Relaxed structures from a DFT study of an extra Cl atom in amorphous Ta50N32O18

They can include metastable forms, forms that only their symmetry keeps from distorting, and reference structures, such as a clean host or a free molecule. Many lattices were held, and may come from another functional. Learned potentials proposed many of the starting structures, and made any amorphous part.

A cell of the glass with one added Cl atom (1 Cl, 36 N, 20 O and 56 Ta atoms), relaxed in r2SCAN:
113
Lattice="10.8129 0.0609 -0.1128 0.0621 11.2094 0.1189 -0.1143 0.1203 11.2082" pbc="T T T"
Ta 2.338 3.668 0.128
Ta 7.25 8.28 0.234
N 3.693 8.865 0.295
Ta 7.653 2.657 0.413
N 9.144 6.045 0.387
Ta 9.659 11.029 0.533
O 10.332 9.051 0.598
O 9.754 2.007 0.746
Ta 1.707 9.233 0.725
Ta 10.275 4.16 0.808
N 3.685 5.405 0.762
Ta 4.99 1.922 1.054
Ta 4.72 7.322 1.14
O 6.486 10.066 1.104
O 0.759 10.972 1.253
Ta 2.201 0.979 1.417
N 6.042 3.724 1.48
Ta 1.896 6.208 1.484
Ta 4.359 10.395 1.541
Ta 7.304 5.451 1.684
Ta 10.028 7.497 1.849
O 8.281 8.493 1.937
N 3.142 2.764 2.073
N 8.611 3.816 2.187
Ta 7.102 0.34 2.27
N 1.211 7.972 2.431
O 9.262 11.245 2.441
N 10.793 5.565 2.487
Ta 9.718 2.068 2.773
Ta 4.379 4.308 2.807
N 5.406 6.201 2.829
O 1.062 1.676 3.035
Ta 1.263 3.806 3.029
N 4.649 8.83 3.036
Ta 6.953 2.859 3.223
Ta 6.692 7.915 3.233
N 3.377 11.225 3.215
N 2.7 5.49 3.45
N 8.009 6.204 3.48
Ta 2.489 9.243 3.497
O 7.065 9.952 3.728
O 10.084 7.996 3.823
Ta 9.387 4.573 4.089
Ta 2.944 1.799 4.156
Ta 0.969 6.626 4.241
Ta 3.953 7.174 4.214
Ta 5.174 10.9 4.252
N 6.689 1.272 4.703
Ta 6.189 5.448 4.65
O 1.248 10.064 4.744
Cl 9.982 0.82 4.884
N 0.61 4.695 5.069
N 7.476 3.855 5.192
Ta 8.748 7.15 5.172
Ta 2.903 4.575 5.452
N 4.256 0.922 5.613
O 1.717 1.272 5.633
Ta 5.424 2.917 5.609
Ta 7.726 9.639 5.587
Ta 0.393 2.862 5.922
Ta 0.539 8.694 5.885
N 4.483 6.04 6.045
Ta 8.377 2.244 6.068
N 5.747 9.891 6.102
N 9.422 8.888 6.283
Ta 5.94 7.729 6.405
Ta 3.741 9.947 6.628
Ta 6.055 0.683 6.752
O 8.151 11.287 6.778
Ta 0.114 5.769 6.88
Ta 3.005 1.981 7.015
Ta 7.829 5.068 6.967
Ta 2.999 7.044 7.143
N 1.959 8.908 7.251
N 5.064 2.403 7.824
Ta 4.854 4.638 7.811
O 0.017 11.149 7.778
N 0.875 2.371 7.904
N 4.525 8.514 7.885
N 6.39 6.131 7.979
Ta 9.102 7.748 7.976
N 3.121 0.15 8.11
O 8.884 1.866 8.128
Ta 1.891 4.173 8.295
N 9.397 5.673 8.403
Ta 9.942 3.584 8.491
N 1.458 6.275 8.492
Ta 9.219 10.988 8.509
O 6.77 0.516 8.668
Ta 7.043 2.688 8.753
Ta 0.974 8.317 8.96
O 9.977 9.29 9.024
Ta 1.346 0.712 9.098
Ta 5.474 7.351 9.276
Ta 3.925 2.069 9.649
N 3.508 4.231 9.586
O 7.759 7.6 9.623
Ta 3.778 9.756 9.612
O 10.225 0.599 9.93
Ta 7.659 5.496 9.881
N 1.698 10.021 9.931
Ta 3.019 6.299 9.956
O 5.817 9.269 10.032
N 8.578 3.659 10.099
N 0.502 4.037 10.135
Ta -0.033 6.054 10.304
Ta 6.512 0.261 10.613
O 8.207 10.248 10.552
N 4.477 0.352 10.674
N 2.021 1.747 10.673
Ta 5.137 4.587 10.81
N 1.424 7.46 10.869
N 6.204 6.469 11.204

A cell of the glass after its guest was taken out (36 N, 20 O and 56 Ta atoms), relaxed in r2SCAN:
112
Lattice="10.8129 0.0609 -0.1128 0.0621 11.2094 0.1189 -0.1143 0.1203 11.2082" pbc="T T T"
N 6.335 6.35 0.01
Ta 2.351 3.659 0.125
Ta 7.224 8.325 0.249
N 3.668 8.865 0.331
Ta 7.679 2.606 0.424
N 9.169 6.011 0.378
Ta 9.622 11.064 0.544
O 10.326 9.046 0.609
Ta 1.674 9.25 0.726
O 9.738 1.981 0.753
Ta 10.278 4.137 0.809
N 3.699 5.413 0.76
Ta 4.953 1.946 1.053
O 6.46 10.133 1.129
Ta 4.724 7.334 1.16
O 0.715 10.983 1.256
Ta 2.161 0.971 1.462
N 6.078 3.722 1.471
Ta 1.892 6.195 1.473
Ta 4.339 10.419 1.549
Ta 7.337 5.456 1.673
Ta 10.024 7.502 1.837
O 8.266 8.475 1.945
N 3.124 2.747 2.078
N 8.638 3.816 2.224
Ta 7.048 0.369 2.354
N 1.223 7.961 2.42
O 9.217 11.263 2.489
N 0.005 5.518 2.586
Ta 9.729 2.092 2.831
Ta 4.371 4.31 2.778
N 5.386 6.202 2.863
N 4.6 8.814 3.012
O 0.988 1.671 3.103
Ta 1.272 3.817 3.05
Ta 6.944 2.904 3.222
Ta 6.686 7.883 3.244
N 3.338 11.217 3.233
N 2.705 5.499 3.459
N 8.006 6.201 3.486
Ta 2.418 9.262 3.512
O 7.023 9.91 3.735
O 10.07 7.986 3.797
Ta 9.408 4.586 4.1
Ta 2.862 1.745 4.19
Ta 0.969 6.648 4.236
Ta 3.933 7.2 4.239
Ta 5.106 10.758 4.285
N 6.452 1.191 4.471
Ta 6.179 5.426 4.681
O 1.1 10.103 4.67
N 0.626 4.719 5.07
N 7.524 3.86 5.159
Ta 8.752 7.157 5.174
Ta 5.279 2.828 5.498
Ta 2.922 4.58 5.46
N 4.209 0.832 5.64
O 1.599 1.275 5.642
Ta 7.755 9.656 5.581
Ta 0.555 8.734 5.885
Ta 8.547 2.333 6.037
Ta 0.376 2.893 5.956
N 4.501 6.049 6.056
N 5.797 9.867 6.165
N 9.445 8.897 6.279
O 8.247 0.211 6.402
Ta 5.984 7.716 6.433
Ta 6.139 0.686 6.675
Ta 3.772 9.94 6.689
Ta 0.125 5.807 6.885
Ta 2.994 1.939 7.009
Ta 7.857 5.07 6.951
Ta 3.012 7.053 7.159
N 1.972 8.94 7.262
N 5.122 2.4 7.732
O 0.074 11.173 7.683
Ta 4.888 4.616 7.769
N 0.89 2.38 7.938
N 4.525 8.486 7.914
N 6.42 6.127 7.992
Ta 9.097 7.777 7.991
O 8.898 1.882 8.124
N 3.161 0.16 8.17
Ta 1.916 4.173 8.294
N 9.399 5.686 8.408
Ta 9.278 11.026 8.367
Ta 9.939 3.586 8.499
N 1.468 6.28 8.5
O 6.94 0.41 8.58
Ta 7.032 2.623 8.794
Ta 0.973 8.332 8.975
O 9.964 9.328 9.007
Ta 1.37 0.736 9.148
Ta 5.492 7.339 9.297
Ta 3.995 2.054 9.576
N 3.542 4.218 9.572
Ta 3.764 9.73 9.639
O 7.772 7.613 9.654
O 10.198 0.557 9.897
Ta 7.677 5.494 9.879
N 1.679 10.038 9.945
Ta 3.029 6.3 9.958
O 5.794 9.286 10.044
N 8.586 3.641 10.108
N 0.511 4.026 10.135
Ta -0.021 6.047 10.299
Ta 6.508 0.284 10.551
N 4.486 0.394 10.739
N 2.062 1.741 10.715
O 8.168 10.208 10.681
Ta 5.147 4.582 10.815
N 1.419 7.463 10.87

A cell of the glass after its guest was taken out (36 N, 20 O and 56 Ta atoms), relaxed in r2SCAN:
112
Lattice="10.8129 0.0609 -0.1128 0.0621 11.2094 0.1189 -0.1143 0.1203 11.2082" pbc="T T T"
N 6.326 6.332 0.025
Ta 2.304 3.664 0.104
Ta 7.182 8.322 0.205
Ta 7.591 2.533 0.4
N 9.128 5.961 0.385
N 3.602 8.805 0.366
Ta 9.523 11.137 0.521
O 10.25 9.027 0.614
Ta 1.46 9.244 0.655
O 9.653 1.99 0.835
Ta 10.22 4.091 0.832
N 3.653 5.395 0.761
O 6.545 10.105 1.095
O 0.582 11.089 1.054
Ta 4.874 1.858 1.213
Ta 4.73 7.322 1.157
Ta 1.835 6.158 1.445
Ta 2.101 1.05 1.451
N 6.032 3.65 1.471
Ta 4.518 10.386 1.61
Ta 7.304 5.383 1.715
Ta 9.954 7.437 1.867
O 8.218 8.464 1.917
N 2.534 10.347 1.957
N 3.063 2.822 2.078
N 8.598 3.788 2.294
N 1.215 7.921 2.385
Ta 7.055 0.221 2.529
N 10.793 5.542 2.49
O 9.161 11.165 2.48
Ta 4.379 4.3 2.814
N 5.41 6.188 2.827
Ta 9.686 2.039 2.986
Ta 1.259 3.776 3.043
N 4.611 8.708 2.964
O 1.083 1.621 3.064
Ta 6.906 2.826 3.249
Ta 6.67 7.99 3.261
N 2.69 5.477 3.438
N 8.049 6.264 3.41
Ta 2.402 9.237 3.646
O 10.092 8.019 3.8
Ta 3.06 1.787 4.134
Ta 9.408 4.643 4.108
Ta 0.989 6.656 4.233
Ta 3.948 7.113 4.222
Ta 5.086 10.296 4.383
N 6.717 0.529 4.472
Ta 6.254 5.487 4.622
O 1.167 10.091 4.765
O 10.018 1.372 4.865
N 7.512 3.86 5.146
N 0.647 4.71 5.069
Ta 8.725 7.212 5.147
N 4.319 0.805 5.523
Ta 2.894 4.55 5.452
Ta 7.695 9.798 5.495
O 1.768 1.23 5.596
Ta 5.589 3.08 5.721
Ta 0.425 2.811 5.861
Ta 0.472 8.697 5.92
Ta 8.577 2.316 5.986
N 4.502 6.072 6.033
N 9.353 8.922 6.222
Ta 5.968 7.746 6.417
N 5.824 9.876 6.354
O 8.22 0.234 6.493
Ta 6.127 0.694 6.643
Ta 3.728 9.968 6.719
Ta 7.832 5.093 6.946
Ta 0.073 5.787 6.871
Ta 3.058 1.919 6.97
Ta 2.966 7.024 7.14
N 1.928 8.92 7.254
O 0.023 11.148 7.724
N 5.058 2.372 7.818
Ta 4.874 4.636 7.812
N 0.87 2.358 7.862
Ta 9.046 7.781 7.943
N 4.444 8.436 7.898
N 6.394 6.131 7.985
O 8.851 1.9 8.093
N 3.14 0.148 8.178
Ta 1.891 4.14 8.269
N 9.368 5.691 8.402
Ta 9.209 11.022 8.425
Ta 9.898 3.585 8.461
N 1.433 6.252 8.484
O 6.837 0.471 8.58
Ta 7.003 2.67 8.74
Ta 0.932 8.307 8.942
O 9.926 9.301 8.995
Ta 1.324 0.747 9.073
Ta 5.463 7.327 9.29
N 3.502 4.226 9.575
O 7.746 7.615 9.637
Ta 3.939 2.057 9.66
Ta 3.7 9.627 9.678
O 10.122 0.632 9.856
Ta 7.647 5.493 9.883
Ta 2.969 6.307 9.962
O 5.745 9.284 10.011
N 1.612 10.025 9.978
N 8.531 3.618 10.1
N 0.475 4.013 10.103
Ta 10.72 6.07 10.176
O 8.138 10.276 10.549
Ta 6.462 0.327 10.557
N 1.974 1.755 10.661
N 4.42 0.371 10.815
Ta 5.127 4.573 10.825
N 1.326 7.441 10.859

A cell of the glass with one added Cl atom (1 Cl, 36 N, 20 O and 56 Ta atoms), relaxed in r2SCAN:
113
Lattice="10.8129 0.0609 -0.1128 0.0621 11.2094 0.1189 -0.1143 0.1203 11.2082" pbc="T T T"
N 6.342 6.345 0.023
Ta 2.364 3.668 0.155
Ta 7.211 8.305 0.272
N 9.179 5.993 0.395
N 3.657 8.851 0.369
Ta 7.701 2.636 0.461
O 10.318 9.081 0.614
Ta 9.634 11.127 0.571
Ta 1.664 9.267 0.74
O 9.784 1.985 0.827
N 3.699 5.427 0.784
Ta 10.307 4.129 0.855
Ta 4.98 1.951 1.146
O 6.483 10.108 1.141
Ta 4.749 7.341 1.189
O 0.725 11.005 1.281
Ta 2.187 0.967 1.5
N 6.081 3.733 1.501
Ta 1.885 6.185 1.479
Ta 4.352 10.409 1.572
Ta 7.35 5.447 1.676
Ta 10.041 7.518 1.832
O 8.276 8.464 1.955
N 3.144 2.762 2.106
N 8.635 3.799 2.215
Ta 7.083 0.346 2.372
N 1.244 7.957 2.427
N 10.801 5.556 2.5
O 9.229 11.23 2.51
Ta 4.39 4.327 2.819
N 5.385 6.214 2.894
Ta 9.733 2.047 2.963
N 4.591 8.806 3.018
O 1.069 1.679 3.106
Ta 1.289 3.807 3.072
Ta 6.963 2.887 3.247
Ta 6.701 7.876 3.268
N 3.365 11.217 3.261
N 2.721 5.505 3.478
N 7.993 6.184 3.494
Ta 2.416 9.274 3.539
O 10.077 7.96 3.795
O 7.027 9.895 3.758
Ta 9.414 4.611 4.088
Ta 2.942 1.792 4.205
Ta 0.971 6.616 4.25
Ta 3.935 7.215 4.265
Ta 5.126 10.788 4.298
N 6.648 1.205 4.606
Ta 6.186 5.435 4.696
O 1.099 10.077 4.691
O 9.948 1.369 4.851
N 0.645 4.681 5.101
N 7.472 3.828 5.203
Ta 8.767 7.114 5.179
Ta 2.927 4.555 5.472
N 4.274 0.895 5.622
Ta 5.408 2.899 5.599
Ta 7.74 9.621 5.608
O 1.724 1.221 5.651
Ta 0.37 2.805 5.902
Ta 0.539 8.69 5.896
Ta 8.477 2.233 6.005
N 4.515 6.029 6.061
N 5.779 9.879 6.19
N 9.418 8.825 6.264
Ta 5.97 7.717 6.432
Ta 6.12 0.693 6.707
Ta 3.757 9.891 6.662
O 8.217 11.29 6.718
Ta 0.129 5.75 6.901
Ta 3.028 1.94 7.043
Ta 7.867 5.033 6.966
Ta 3.009 7.005 7.163
N 1.981 8.864 7.259
Cl 0.105 11.083 7.356
N 5.114 2.373 7.787
Ta 4.896 4.615 7.823
N 0.926 2.349 7.938
N 4.521 8.442 7.904
N 6.436 6.1 7.992
Ta 9.096 7.742 7.992
O 8.907 1.831 8.102
Ta 1.927 4.144 8.321
N 3.278 11.266 8.258
N 9.406 5.649 8.42
Ta 9.968 3.542 8.493
N 1.467 6.266 8.519
O 6.84 0.352 8.632
Ta 8.952 11.022 8.704
Ta 7.058 2.621 8.78
Ta 0.954 8.33 8.984
O 9.921 9.348 8.959
Ta 1.497 0.754 9.21
Ta 5.526 7.313 9.302
N 3.539 4.235 9.608
Ta 3.733 9.593 9.634
Ta 4.061 2.073 9.651
O 7.765 7.593 9.666
O 10.276 0.552 9.894
Ta 7.68 5.467 9.888
Ta 3.022 6.321 9.981
N 1.678 10.022 9.954
N 8.579 3.605 10.094
O 5.772 9.26 10.061
N 0.518 4.007 10.153
Ta -0.021 6.028 10.315
Ta 6.495 0.327 10.636
O 8.187 10.263 10.591
N 4.489 0.436 10.814
N 2.106 1.773 10.775
Ta 5.15 4.593 10.84
N 1.399 7.464 10.885

A cell of the glass after its guest was taken out (36 N, 20 O and 56 Ta atoms), relaxed in r2SCAN:
112
Lattice="10.8129 0.0609 -0.1128 0.0621 11.2094 0.1189 -0.1143 0.1203 11.2082" pbc="T T T"
N 6.355 6.354 0.019
Ta 2.366 3.677 0.163
Ta 7.193 8.318 0.263
Ta 7.699 2.641 0.443
N 9.177 5.984 0.395
N 3.663 8.865 0.373
O 10.315 9.086 0.575
Ta 9.636 11.142 0.567
Ta 1.664 9.272 0.727
O 9.78 1.986 0.83
N 3.704 5.424 0.788
Ta 10.308 4.125 0.854
O 6.489 10.114 1.143
Ta 4.986 1.961 1.218
Ta 4.747 7.344 1.196
O 0.719 11.014 1.266
Ta 2.188 0.963 1.529
N 6.095 3.748 1.503
Ta 1.891 6.188 1.484
Ta 4.361 10.419 1.577
Ta 7.376 5.445 1.662
Ta 10.039 7.511 1.79
O 8.271 8.44 1.943
N 3.137 2.763 2.13
N 8.647 3.787 2.234
Ta 7.088 0.348 2.401
N 1.229 7.962 2.406
N 10.807 5.54 2.495
O 9.232 11.218 2.506
Ta 4.394 4.342 2.813
N 5.358 6.231 2.922
Ta 9.739 2.032 2.986
N 4.57 8.812 3.006
O 1.059 1.653 3.13
Ta 1.299 3.791 3.08
Ta 6.976 2.884 3.256
Ta 6.698 7.857 3.273
N 3.361 11.211 3.275
N 2.711 5.507 3.494
N 7.972 6.158 3.503
Ta 2.392 9.289 3.515
O 10.053 7.907 3.749
O 7.018 9.876 3.756
Ta 9.416 4.594 4.1
Ta 2.909 1.766 4.248
Ta 0.95 6.603 4.246
Ta 3.912 7.244 4.273
Ta 5.109 10.733 4.317
N 6.666 1.193 4.619
O 1.028 10.063 4.642
Ta 6.157 5.43 4.72
O 9.976 1.336 4.908
N 0.649 4.668 5.109
N 7.461 3.837 5.208
Ta 8.77 7.1 5.173
Ta 2.912 4.538 5.48
N 4.276 0.865 5.636
Ta 5.38 2.884 5.589
Ta 7.752 9.635 5.6
O 1.71 1.14 5.705
Ta 0.384 2.776 5.905
Ta 0.549 8.677 5.862
Ta 8.466 2.235 5.978
N 4.49 6.046 6.063
N 9.437 8.83 6.204
N 5.805 9.889 6.227
Ta 5.968 7.741 6.428
Ta 6.133 0.698 6.71
Ta 3.752 9.894 6.675
O 8.286 11.251 6.772
Ta 0.14 5.739 6.907
Ta 7.875 5.037 6.967
Ta 3.024 1.88 7.077
Ta 2.992 7.02 7.175
N 1.931 8.961 7.253
N 5.114 2.376 7.778
Ta 4.895 4.631 7.808
N 0.863 2.209 7.931
N 4.503 8.433 7.895
N 6.444 6.114 7.979
Ta 9.127 7.767 7.961
O 8.939 1.818 8.077
Ta 1.908 4.074 8.327
N 3.321 11.252 8.312
N 9.422 5.665 8.422
Ta 9.961 3.54 8.496
N 1.468 6.236 8.531
O 10.038 9.572 8.643
O 6.797 0.379 8.656
Ta 7.068 2.663 8.736
Ta 8.882 11.081 8.757
Ta 0.954 8.338 8.969
Ta 1.526 0.772 9.283
Ta 5.531 7.306 9.299
N 3.539 4.247 9.599
Ta 3.717 9.539 9.63
Ta 4.098 2.114 9.673
O 7.788 7.622 9.655
O 10.299 0.564 9.854
Ta 7.69 5.487 9.867
N 1.664 10.022 9.94
Ta 3.022 6.311 9.981
N 8.577 3.61 10.085
O 5.754 9.257 10.051
N 0.517 3.994 10.156
Ta -0.009 6.033 10.309
O 8.192 10.257 10.559
Ta 6.506 0.369 10.667
N 2.128 1.781 10.808
Ta 5.157 4.603 10.839
N 4.515 0.518 10.875
N 1.411 7.467 10.878

A cell of the glass with one added Cl atom (1 Cl, 36 N, 20 O and 56 Ta atoms), relaxed in r2SCAN:
113
Lattice="11.3117 -0.0504 -0.1958 -0.054 11.1777 -0.075 -0.2001 -0.0748 10.9276" pbc="T T T"
N 9.11 8.476 -0.154
N 8.041 3.384 0.07
O 3.703 0.307 0.168
N 7.036 6.232 0.323
N 1.405 6.616 0.253
Ta 9.715 2.199 0.506
Ta 3.804 4.441 0.506
O 0.473 9.334 0.479
Ta 10.827 7.28 0.662
Ta 9.885 10.108 0.67
N 5.618 3.895 0.903
Ta 8.946 5.164 0.962
N 4.312 6.525 1.047
O 0.354 2.518 1.054
Ta 0.425 4.551 1.063
O 8.082 1.109 1.312
Ta 7.543 7.994 1.252
N 2.878 9.054 1.44
Ta 6.618 10.648 1.403
Ta 7.096 2.819 1.843
N 2.333 4.64 1.81
O 10.412 0.54 2.015
Cl 3.179 2.274 1.984
Ta 3.578 10.979 1.97
Ta 2.431 6.718 2.068
N 9.286 6.93 2.197
Ta 4.789 8.463 2.159
N 8.406 9.789 2.166
O 5.589 1.089 2.251
Ta 5.676 5.533 2.366
Ta 1.013 9.12 2.558
O 1.71 0.046 2.81
N 7.628 4.676 2.755
Ta 0.504 1.897 2.994
N 6.578 7.337 3.113
Ta 9.747 8.62 3.297
Ta 8.834 0.509 3.401
Ta 9.45 3.639 3.401
N 0.169 3.92 3.398
Ta 3.425 4.301 3.518
N 7.783 2.246 3.847
Ta 0.005 5.995 3.79
N 2.146 5.898 4.002
Ta 6.862 9.316 4.03
Ta 8.241 6.263 4.113
O 3.864 0.202 4.296
Ta 5.995 1.132 4.318
N 4.821 8.677 4.33
N 0.087 9.788 4.277
O 1.966 2.322 4.359
O 4.594 2.844 4.467
Ta 6.446 3.899 4.506
Ta 2.885 7.9 4.545
N 8.782 10.015 4.609
Ta 1.928 10.541 4.868
N 9.964 7.189 4.975
Ta 5.456 6.629 5.129
Ta 10.398 11.074 5.375
Ta 0.382 2.844 5.594
Ta 3.331 1.819 5.812
Ta 8.594 2.334 5.843
Ta 0.321 8.298 5.848
Ta 4.704 10.144 5.842
Ta 1.778 5.579 6.039
N 7.28 7.028 5.971
N 3.526 6.71 6.142
Ta 8.682 8.648 6.17
N 6.673 9.576 6.156
N 5.344 0.936 6.306
N 5.52 4.756 6.271
Ta 10.35 5.449 6.377
N 10.519 1.634 6.587
O 0.858 10.288 6.619
Ta 7.515 5.143 7.002
O 9.102 10.657 6.956
Ta 7.231 0.244 7.145
N 0.54 4.21 7.142
Ta 5.541 2.803 7.18
O 9.079 3.818 7.289
N 0.688 6.99 7.423
Ta 3.333 8.382 7.516
Ta 6.185 8.221 7.672
Ta 2.344 0.119 7.848
Ta 4.35 5.843 7.81
N 3.518 1.951 7.88
N 9.201 6.195 7.917
N 8.279 8.562 8.249
Ta 1.804 3.169 8.326
Ta 10.468 7.998 8.349
Ta 10.227 0.657 8.46
N 6.347 6.223 8.581
Ta 7.87 2.557 8.673
O 10.73 9.859 8.653
O 0.92 1.222 8.776
O 8.049 0.432 9.04
N 2.433 9.699 8.953
N 5.864 2.615 9.225
Ta 9.914 4.58 9.209
Ta 1.216 5.988 9.18
N 3.06 7.054 9.217
N 9.805 2.485 9.377
Ta 8.152 6.87 9.559
Ta 4.308 1.534 9.725
Ta 7.365 9.748 9.74
Ta 4.479 9.962 9.676
O 4.486 5.079 9.764
N 0.587 4.218 9.908
Ta 6.472 4.52 9.962
O 2.961 2.934 10.131
Ta 5.035 7.188 10.209
Ta 2.074 8.458 10.418
O 5.949 0.053 10.514
O 10.178 0.381 10.512

A cell of the glass after its guest was taken out (36 N, 20 O and 56 Ta atoms), relaxed in r2SCAN:
112
Lattice="11.3117 -0.0504 -0.1958 -0.054 11.1777 -0.075 -0.2001 -0.0748 10.9276" pbc="T T T"
N 9.093 8.467 -0.148
N 8.039 3.396 0.079
O 3.667 0.417 0.265
N 7.039 6.223 0.336
N 1.43 6.512 0.267
Ta 9.715 2.189 0.5
Ta 3.814 4.531 0.52
O 0.464 9.291 0.455
Ta 10.835 7.245 0.646
Ta 9.891 10.089 0.652
N 5.549 3.861 0.963
Ta 8.95 5.165 0.992
O 0.373 2.472 1.061
Ta 0.46 4.508 1.062
N 4.305 6.538 1.05
Ta 7.509 8.027 1.241
O 8.053 1.134 1.302
N 2.862 9.012 1.42
Ta 6.607 10.684 1.406
Ta 7.085 2.844 1.848
N 2.379 4.338 1.869
O 10.378 0.533 1.994
Ta 3.63 10.983 2.036
Ta 2.433 6.668 2.082
Ta 4.774 8.48 2.148
N 9.28 6.945 2.185
N 8.402 9.798 2.155
O 5.406 1.098 2.272
Ta 5.679 5.562 2.401
Ta 1.037 9.127 2.535
O 1.727 0.123 2.754
N 7.621 4.69 2.764
Ta 0.477 1.874 2.992
N 6.588 7.368 3.113
Ta 9.751 8.633 3.283
Ta 8.82 0.521 3.391
Ta 9.427 3.64 3.415
N 0.139 3.89 3.418
Ta 3.394 4.293 3.603
N 7.762 2.25 3.849
Ta 0.002 5.972 3.781
N 2.144 5.909 3.999
Ta 6.858 9.339 4.025
O 2.096 2.399 4.141
Ta 8.243 6.279 4.115
N 0.097 9.793 4.25
O 3.846 0.213 4.297
Ta 5.985 1.134 4.32
N 4.816 8.68 4.329
O 4.594 2.83 4.387
Ta 6.457 3.91 4.521
Ta 2.883 7.91 4.536
N 8.792 10.022 4.598
Ta 1.922 10.559 4.871
N 9.974 7.191 4.969
Ta 5.457 6.649 5.125
Ta 10.471 -0.078 5.425
Ta 0.48 2.856 5.553
Ta 3.325 1.853 5.783
Ta 8.627 2.335 5.841
Ta 0.323 8.302 5.843
Ta 4.703 10.146 5.835
Ta 1.785 5.57 6.032
N 7.291 7.034 5.967
N 3.527 6.725 6.139
N 6.674 9.587 6.15
Ta 8.688 8.655 6.163
N 5.344 0.935 6.303
N 5.516 4.752 6.271
Ta 10.368 5.431 6.384
N 10.553 1.651 6.559
O 0.857 10.291 6.616
O 9.12 10.67 6.941
Ta 7.518 5.147 7.005
Ta 7.245 0.244 7.137
N 0.569 4.201 7.144
Ta 5.538 2.795 7.183
O 9.087 3.819 7.294
N 0.689 6.99 7.415
Ta 3.35 8.399 7.535
Ta 6.187 8.236 7.671
Ta 4.359 5.848 7.797
Ta 2.367 0.12 7.862
N 3.515 1.959 7.89
N 9.204 6.197 7.913
Ta 10.473 7.991 8.343
N 8.281 8.572 8.251
Ta 10.239 0.66 8.444
Ta 1.801 3.168 8.356
N 6.354 6.232 8.576
O 10.724 9.854 8.644
Ta 7.863 2.542 8.67
O 0.924 1.211 8.778
O 8.045 0.427 9.034
N 2.432 9.7 8.985
N 5.862 2.621 9.238
Ta 9.903 4.578 9.216
Ta 1.214 5.949 9.164
N 3.056 7.038 9.204
N 9.795 2.477 9.379
Ta 8.155 6.878 9.562
O 4.512 5.064 9.734
Ta 7.327 9.749 9.735
Ta 4.291 1.555 9.764
Ta 4.452 9.969 9.771
N 0.572 4.175 9.905
Ta 6.491 4.522 9.959
O 2.968 2.939 10.217
Ta 5.041 7.182 10.197
Ta 2.066 8.415 10.413
O 5.922 0.099 10.531
O 10.172 0.372 10.5

A cell of the glass after its guest was taken out (36 N, 20 O and 56 Ta atoms), relaxed in r2SCAN:
112
Lattice="11.3117 -0.0504 -0.1958 -0.054 11.1777 -0.075 -0.2001 -0.0748 10.9276" pbc="T T T"
N 9.134 8.424 -0.134
N 8.065 3.383 0.102
N 1.544 6.557 0.305
N 7.1 6.189 0.357
O 0.531 9.235 0.433
O 3.629 0.901 0.483
Ta 9.726 2.175 0.484
Ta 3.812 4.564 0.51
Ta 9.988 10.063 0.638
Ta 10.899 7.232 0.673
N 5.548 3.856 0.962
Ta 0.487 4.471 1.009
Ta 9.002 5.13 0.996
O 0.369 2.458 1.1
N 4.303 6.587 1.093
O 8.031 1.123 1.284
Ta 7.547 8.01 1.256
N 3.002 9.495 1.359
Ta 6.607 10.636 1.393
Ta 7.051 2.83 1.849
N 2.39 4.227 1.878
O 10.379 0.522 1.971
Ta 3.651 0.072 2.128
N 8.428 9.787 2.128
Ta 2.44 6.483 2.154
N 9.382 6.884 2.224
Ta 4.664 8.474 2.159
O 5.54 1.149 2.29
Ta 5.664 5.538 2.379
Ta 1.149 9.106 2.508
O 1.724 0.202 2.832
N 7.617 4.677 2.766
Ta 0.415 1.88 3.067
N 6.54 7.362 3.098
Ta 9.767 8.629 3.292
Ta 8.818 0.498 3.358
Ta 9.38 3.606 3.454
N 0.094 3.858 3.486
Ta 3.368 4.263 3.642
Ta -0.081 5.967 3.721
N 7.722 2.214 3.831
Ta 6.808 9.31 4.035
N 2.04 5.837 4.082
Ta 8.15 6.303 4.094
O 2.077 2.448 4.205
N 0.108 9.757 4.209
O 3.844 0.228 4.32
N 4.775 8.681 4.332
Ta 6 1.09 4.357
O 4.612 2.812 4.369
Ta 6.482 3.923 4.543
Ta 2.861 7.844 4.513
N 8.765 10.019 4.572
Ta 1.903 10.555 4.858
N 9.902 7.164 4.965
Ta 5.409 6.647 5.119
Ta 10.393 11.086 5.339
Ta 0.487 2.852 5.655
Ta 3.31 1.827 5.796
Ta 8.595 2.24 5.829
Ta 0.286 8.279 5.824
Ta 4.625 10.15 5.918
N 7.25 7.046 5.96
Ta 10.147 5.209 6.054
Ta 1.659 5.638 6.143
N 3.52 6.596 6.103
N 6.624 9.568 6.147
Ta 8.671 8.666 6.151
N 5.285 0.967 6.286
N 5.487 4.713 6.281
N 10.53 1.618 6.583
O 0.82 10.284 6.584
O 9.029 10.691 6.921
Ta 7.479 5.161 6.996
Ta 7.037 0.189 7.24
Ta 5.502 2.804 7.212
O 8.981 3.737 7.281
N 0.335 4.281 7.303
Ta 2.979 8.244 7.435
N 0.977 7.298 7.544
Ta 6.231 8.198 7.691
Ta 2.346 0.104 7.837
Ta 4.395 5.895 7.816
N 9.338 6.139 7.789
N 3.458 2.009 7.881
N 8.328 8.505 8.246
Ta 10.512 7.991 8.318
Ta 10.197 0.631 8.434
Ta 1.707 3.153 8.391
N 6.422 6.209 8.614
O 10.724 9.854 8.629
Ta 7.87 2.538 8.685
O 0.91 1.252 8.776
Ta 10.042 4.51 9.023
N 2.433 9.706 8.982
O 8.018 0.407 9.082
Ta 4.579 10.034 9.132
Ta 1.338 6.107 9.245
N 5.852 2.638 9.268
N 3.213 7.074 9.256
N 9.845 2.464 9.353
Ta 8.261 6.805 9.548
Ta 4.288 1.576 9.76
O 4.573 5.104 9.758
Ta 7.415 9.688 9.754
N 0.677 4.241 9.912
Ta 6.518 4.499 9.981
O 2.986 3.064 10.096
Ta 5.202 7.181 10.263
O 5.821 -0.086 10.471
O 10.212 0.363 10.492
Ta 2.345 8.486 10.5
